r2SCAN+rVV10 on r2SCAN geometries gives the recoil ejection of H from the surface of initially bare monoclinic HfO2(-111), then modified (added HBr: 0.8 per nm²) (kick along the outward normal to the H atom, which has 1 H-O bond to the surface and lies 0.39 Å below the highest atom, 1.31 nm² cell at 0 K) (remark: not checked against measurements) an energy cost of removing a neutral hydrogen atom with all atomic positions fixed of 5.22 eV.
RPBE on r2SCAN geometries predicts that the recoil ejection of MoF from the surface of F/Mo(100) at a coverage of 7.6 atoms/nm² (whole-group outward normal kick of MoF (shared ligands counted), surface bonds 9 Mo-Mo + 1 Mo-F + 1 F-Mo, Mo depth 1.52 Å below the highest atom, 0.79 nm² cell at 0 K) (remark: the same calculation in r2SCAN missed its lab check on differences between elements' cohesive energies) has a single-point removal energy of neutral MoF with no geometry optimization of 6.94 eV.
RPBE on r2SCAN geometries gives the recoil ejection of AlF from the surface of F/Al(111) at a coverage of 1.2 atoms/nm² (AlF recoiling as a unit along the outward normal, bound to the surface by 6 Al–Al bonds, its Al initially 1.69 Å below the uppermost atom, 0.83 nm² supercell at 0 K) (remark: the same calculation in r2SCAN missed its lab check on differences between elements' cohesive energies) a single-point removal energy of neutral AlF with no geometry optimization of 1.75 eV.
DFT (r2SCAN) gives the recoil ejection of AlF from the surface of rearranged form of amorphous Al2O3 with F, then modified (O replaced by 2 F: 5.4 per nm²) (collective outward-normal kick to AlF including bridging ligands, 1 Al-O, 3 Al-F and 1 F-Al surface bonds, Al 2.14 Å below the highest atom, 1.11 nm² cell, 0 K) (remark: not checked against measurements; a learned potential made the glass) a single-point removal energy of neutral AlF with no geometry optimization of 13.80 eV.
PBEsol on r2SCAN geometries predicts that the recoil ejection of F from the surface of fluorinated bixbyite In2O3(111), with 10.1 F per nm² (kick along the outward normal to the F atom, which has 1 F-In bond to the surface and is outermost, 1.78 nm² cell at 0 K) (remark: not checked against measurements) has an energy cost of removing a neutral fluorine atom with all atomic positions fixed of 4.19 eV.
PBEsol on r2SCAN geometries gives the recoil ejection of NH from the surface of OH,H-passivated AlN(10-10) (1 OH per outermost Al, 1 H per outermost N) (entire NH fragment knocked perpendicularly away from the surface, initially held by 3 N–Al bonds with its N atom 2.25 Å lower than the highest atom, lateral cell area 0.93 nm², 0 K) (remark: not checked against measurements) a single-point removal energy of neutral NH with no geometry optimization of 8.11 eV.
RPBE on r2SCAN geometries predicts that the recoil ejection of H from the surface of H-passivated Si0.5Ge0.5(100)-2×1 (one H on every dimer atom) after an uptake of 3.3 HF/nm² (H recoil perpendicular to and away from the surface, site 1.79 Å below the outermost atom, 1 H–Ge surface bond, cell area 1.22 nm², 0 K) (remark: not checked against measurements) has an energy cost of removing a neutral hydrogen atom with all atomic positions fixed of 2.97 eV.
RPBE on r2SCAN geometries predicts that the recoil ejection of OH from the surface of hydroxylated wurtzite ZnO(0001), with 5.6 bridging OH per nm² (entire OH fragment knocked perpendicularly away from the surface, initially held by 3 O–Zn bonds with its O atom 0.96 Å lower than the highest atom, lateral cell area 1.08 nm², 0 K) (remark: not checked against measurements; not converged with the k-mesh) has a single-point removal energy of neutral OH with no geometry optimization of 3.57 eV.
DFT (r2SCAN) gives the recoil ejection of SiF from the surface of (110) face of silicon with F at a coverage of 0.8 nm⁻² substituting for H in an original termination of one H per outermost atom (SiF recoiling as a unit along the outward normal, bound to the surface by 3 Si–Si bonds, its Si initially 1.31 Å below the uppermost atom, 1.25 nm² supercell at 0 K) (remark: this method missed its lab check on differences between elements' cohesive energies) a single-point removal energy of neutral SiF with no geometry optimization of 6.62 eV.
RPBE on r2SCAN geometries predicts that the recoil ejection of GaCl from the surface of rearranged form of amorphous InGaZnO4 with OH, then modified (OH replaced by Cl: 5.2 per nm²) (kick along the outward normal to the group GaCl as a whole with ligands that it shared with its neighbours, which has 3 Ga-O and 1 Cl-In bonds to the surface and whose Ga lies 3.27 Å below the highest atom, 1.16 nm² cell at 0 K) (remark: not checked against measurements; a learned potential made the glass) has a single-point removal energy of neutral GaCl with no geometry optimization of 6.72 eV.
HSE06 on r2SCAN geometries gives the recoil ejection of SiCl from the surface of α-quartz SiO2(0001), initially bare and closed by siloxane bridges, with 0.7 HCl per nm² added (entire SiCl fragment knocked perpendicularly away from the surface, initially held by 3 Si–O bonds with its Si atom 1.94 Å lower than the highest atom, lateral cell area 1.44 nm², 0 K) (remark: not checked against measurements) a single-point removal energy of neutral SiCl with no geometry optimization of 15.54 eV.
r2SCAN+rVV10 on r2SCAN geometries predicts that the recoil ejection of H from the surface of β-Si3N4(0001) with 6.0 Si-H and 6.0 NH per nm² (kick along the outward normal to the H atom, which has 1 H-N bond to the surface and lies 0.37 Å below the highest atom, 1.50 nm² cell at 0 K) (remark: not checked against measurements) has an energy cost of removing a neutral hydrogen atom with all atomic positions fixed of 4.85 eV.
r2SCAN+rVV10 on r2SCAN geometries predicts that the recoil ejection of O from the surface of initially bare cubic TaN(100), then modified (N replaced by O: 2.6 per nm²) (O knocked outward at 0° to the surface normal, no atom higher, 1 O-Ta bond to the substrate, 0.77 nm² supercell at 0 K) (remark: not checked against measurements) has an energy cost of removing a neutral oxygen atom with all atomic positions fixed of 8.72 eV.
RPBE on r2SCAN geometries gives the recoil ejection of Ti from the surface of TiN(100) in which 5.6 N per nm² have been replaced by O, from an initially bare slab (Ti launched straight out along the surface normal, 3×Ti-N + 2×Ti-O bonds, 0.27 Å under the highest atom, A = 0.71 nm², T = 0 K) (remark: not checked against measurements; the free atom's calculated spin isn't the real one's) an energy cost of removing a neutral titanium atom with all atomic positions fixed of 7.40 eV.
r2SCAN+rVV10 on r2SCAN geometries predicts that the recoil ejection of O from the surface of initially clean Ge(100)-p(2×2) (asymmetric dimers) with 3.1 O/nm² added (momentum imparted along the outward normal to O lying 0.13 Å below the uppermost atom and held to the surface by 2 O-Ge bonds, 1.28 nm² surface cell at 0 K) (remark: the same calculation in r2SCAN missed its lab check on differences between elements' cohesive energies) has an energy cost of removing a neutral oxygen atom with all atomic positions fixed of 6.91 eV.
DFT (r2SCAN) gives the recoil ejection of S from the surface of S/Cu(111) at a coverage of 9.1 atoms/nm² (topmost S, bonded to 3 Cu atoms of the slab, initial velocity along the outward normal, 0.66 nm² supercell, T = 0 K) (remark: this method missed its lab check on differences between elements' cohesive energies) an energy cost of removing a neutral sulfur atom with all atomic positions fixed of 6.08 eV.
DFT (r2SCAN) gives the recoil ejection of O from the surface of clean (110) face of rutile TiO2 (momentum imparted along the outward normal to O lying 1.11 Å below the uppermost atom and held to the surface by 3 O-Ti bonds, 1.15 nm² surface cell at 0 K) (remark: not checked against measurements) an energy cost of removing a neutral oxygen atom with all atomic positions fixed of 8.98 eV.